crystal	space group	case	theory	remark	highest optical phonon frequency at Γ [cm-1]
Zn2HfO4	C2/m	+0.5% biaxial strain in the (010) plane	r2SCAN meta-GGA	without LO-TO splitting	731